DD-RSH-CAM gives a nickel interstitial defect (Ni(i)) in hexagonal InN (remark: this charge state isn't settled) a nearest-neighbour Ni–N distance, charge state +2 of 2.05 Å. HSE06 gives a nickel dopant on a boron site (Ni(B)) in c-BN a nearest-neighbour Ni–N distance, charge state +1 of 1.76 Å, a Ni dopant offset from the lattice site at q = +1 of 0.01 Å, a nearest-neighbour Ni–N distance, charge state 0 of 1.78 Å, a Ni dopant offset from the lattice site at q = 0 of 0.00 Å, a nearest-neighbour Ni–N distance, charge state -1 of 1.80 Å and a Ni dopant offset from the lattice site at q = -1 of 0.08 Å.